* Ta₅Si₃ (No. 69), Au_Si center (10-fold site), 1-in-12 replacement: TM (remark: doubtful: it includes the strain energy of another functional's geometry) substitution energy 1.53 eV
* Au₁₅Pt (No. 187), Vac_Au (q = 0) center (site 5 of 5), 32-atom simulation cell: r2SCAN DOS near EF (about ±0.4 eV) 0.312 states/eV per atom
* CoWZrSi₂ (No. 119), Vac_Si (q = 0) center, 25-atom simulation cell: AM05 DOS near EF (about ±0.4 eV) 0.893 states/eV per atom, total spin magnetic moment of the cell 0.002 μ_B, largest local spin magnetic moment μ_spin 0.000 μ_B
* ordered Hf₀.₇₅Ti₀.₂₅Al₂ (No. 160), Nb_Hf center (next to 12 Al, 1 Hf and 3 Ti), 1-in-12 replacement: r2SCAN a-axis lattice constant 5.216 Å, cell length c 25.54 Å, ⟨dNN⟩ (dopant site, 16-fold coordination) 3.070 Å, per-atom volume change ΔV/V0 -0.520 %
* NiRh₄Ca₂B₄ (No. 69), Cu_Rh center (site 1 of 2), 1-in-12 replacement: r2SCAN+rVV10 DOS near EF (about ±0.4 eV) 0.208 states/eV per atom
* Pd₈Cr (No. 139): PBEsol (remark: not the ground state) DOS near EF (about ±0.2 eV) 1.619 states/eV per atom, spin polarisation of the electronic states near the Fermi level 39.22 %, largest local spin magnetic moment μ_spin 2.569 μ_B
* (010)-oriented Cs₅H₄Br surface (No. 12), 9.1-Å-thick slab: r2SCAN+D3(BJ) ionisation energy 3.34 eV
* α′-Ag3In (Pm-3m): BEEF-vdW (remark: doubtful) DOS near EF (about ±0.4 eV) 0.357 states/eV per atom
* Al₃Cu₄W, (110) surface slab, ~8 Å thick: r2SCAN WF 4.47 eV
* FePdAl2 (P4/mmm), (110) surface, 6.2 Å film: AM05 DOS near EF (about ±0.2 eV) 0.953 states/eV per atom, spin polarisation of the electronic states near the Fermi level -51.43 %, largest local spin magnetic moment μ_spin 1.720 μ_B
* In₂PdCa, (001) surface slab, about 8 Å thick, with cadmium in place of the outermost indium: vdW-DF-cx DOS near EF (about ±0.2 eV) 0.478 states/eV per atom
* (001)-oriented InZr₂ surface (No. 12), 20.7-Å-thick slab: PET-MAD-S 1.6 (machine-learned potential) E_surf 1.57 J m-2
* (001)-oriented MgB₄ surface (No. 62), 3.7-Å-thick slab: optB86b-vdW WF 4.15 eV
* AgMg₃Ca₄Sr₄ (No. 1): PET-OMat-S (machine-learned potential) GH 6.53 GPa, E_VRH 17.52 GPa, largest normal-mode wavenumber at the simulation cell's Brillouin-zone center 199.0 cm⁻¹, Poisson's ratio from the Hill-averaged bulk and shear moduli 0.342, isotropic aggregate VP 3.345 km s⁻¹, polycrystalline shear wave velocity 1.641 km s⁻¹
* TiHf₆N₇ (No. 139), Zr_Hf center (site 1 of 3), dopant: Zr, 16.7%: r2SCAN DOS near EF (about ±0.4 eV) 0.329 states/eV per atom
* Y8GaGe3Te4 (R-3m), Sn substituting for Ge, 1 in 6: r2SCAN DOS near EF (about ±0.4 eV) 0.396 states/eV per atom
* Mo2SSe2Te (C2/m): LDA effective mass of electrons 0.71 mₑ
* Rh₄LaGe₂ (No. 136), Vac_Rh (q = 0) center, 28-atom simulation cell: HSE06 DOS near EF (about ±0.4 eV) 0.506 states/eV per atom
* InAu₂Sr (No. 194): r2SCAN DOS near EF (about ±0.4 eV) 0.441 states/eV per atom
* SnCoGe (F-43m), In substituting for Ge, 1 in 8: LDA DOS near EF (about ±0.4 eV) 0.637 states/eV per atom
* Cu₂Pd₅Hf (No. 12), Vac_Hf (q = 0) center, vs. pure elements, 32 atoms/cell: r2SCAN ΔEf 4.88 eV
* (101̄0)-oriented Al₃RhSc₃Si₂ surface (No. 189), 5.7-Å-thick slab: SevenNet-l3i5 (machine-learned potential) E_surf 1.45 J m-2
* CuAsF5 (C2/c): r2SCAN+rVV10 total spin magnetic moment of the cell 4 μ_B, largest local spin magnetic moment μ_spin 0.788 μ_B
* Zn₆Mg₂SeSTe₆ (No. 8): PBEsol ΔEf -0.61 eV atom⁻¹
* Tl2HgSiSe4 (I-42m), (001) surface, 13.4 Å film: HSE06 (remark: doubtful: it includes the strain energy of another functional's geometry) E_surf 0.64 J m-2
* (101)-oriented IrTi₂Ge₂ surface (No. 128), 9.6-Å-thick slab: LDA WF 4.77 eV
* Ni₄Pt₈VTa₃ (No. 23): r2SCAN+rVV10 net magnetic moment μ 0.07 μ_B/atom
* ordered Cd₀.₇₅Zn₀.₂₅Te (No. 26), Vac_Te (q = 0) center (site 1 of 4), 32-atom simulation cell: PBEsol calculated largest energy gap near the Fermi level 0.699 eV, calculated highest occupied to lowest unoccupied eigenvalue gap 0.699 eV
* Zn₃AuIr₂ (No. 10): HSE06 calculated VBM–CBM gap 0.00 eV
* HfAu (Pmma): r2SCAN DOS near EF (about ±0.4 eV) 0.923 states/eV per atom
* Zn₇S₄Te₃ (No. 160), Se_Te center (site 1 of 3), 1-in-9 replacement: optPBE-vdW (remark: doubtful: it includes the strain energy of another functional's geometry) substitution energy -0.75 eV
* (100)-oriented RuLa₆Te₅ surface (No. 12), 11.0-Å-thick slab: r2SCAN average nearest-neighbor distance 2.998 Å, slab thickness d between the centres of the outermost atoms 10.46 Å, shortest interatomic distance d_min 2.714 Å